Computed values

compound & space group & method & remark & net spin moment [μB/atom] \\
\hline
Nb2 Se2 Si1 & No. 194 & r²SCAN & - & 0.00 \\
Bi2 Ni1 O4 & No. 130 & HSE06 & - & 0.00 \\
La3 N1 Te3 & No. 62 & r²SCAN & - & 0.00 \\
Al1 In2 Li3 Te6 & No. 122 & r2SCAN+rVV10 & - & 0.00 \\
Pa2GeO6 & Cm & r²SCAN & - & 0.00 \\
Cu2 Pa1 Rb1 S4 & No. 63 & r²SCAN & - & 0.00 \\
Ge2 Zr5 & No. 15 & r²SCAN & - & 0.00 \\
SrBr2 & P-3m1 & r2SCAN+rVV10 & - & 0.00 \\
GeO & P212121 & r²SCAN & - & 0.00 \\
Ga2 In1 Sc2 & No. 127 & r²SCAN & - & 0.00 \\
YZn8Co15S32 & R-3m & r²SCAN & - & 0.00 \\
Ba3Bi4O9 & R3 & r2SCAN+U & - & 0.00 \\
Cl1 Cr1 O1 & No. 59 & r2SCAN+U+rVV10 & the magnetic order is undecided & 1.00 \\
ordered Rb0.5K0.5F & No. 194 & r2SCAN+rVV10 & - & 0.00 \\
Cu2Zn7Se8 & Imm2 & r²SCAN & - & 0.00 \\
Li1 N5 Sc2 Ti2 & No. 76 & r²SCAN & - & 0.00 \\